DFT results

LDA predicts that wurtzite GaN with Ca on 8.33% of the cation sites and Ti on 8.33% of the cation sites ((0001) film at -2% biaxial strain, one quasi-random Ga40Ca4Ti4N48 cell, uniform polarization reversal through the layered hexagonal structure) (remark: not checked against measurements) has a switching barrier E_b of 560.9 meV per formula unit, a ΔE between final and initial polarization states, E_final − E_initial, with dopants kept on their original sites of 6.8 meV per formula unit and a half the switched polarization along c of 138.6 μC/cm2.

HSE06 on r²SCAN+rVV10 geometries predicts that Pca21-phase HfO2 with calcium on 3.12% of its cation sites, 1.56% of its O sites vacant to compensate and a further 3.12% vacant without compensation (stress-free, single Hf31CaO61 special quasirandom structure, lowest-barrier path found without constraints for polarization reversal in 32 formula units) (remark: not checked against measurements; may be too high; the saddle is unconfirmed; may be too low; its saddle is one of uniform reversal; a path that begins at a vacancy wasn't tried) has a switching barrier E_b of 53.0 meV per formula unit.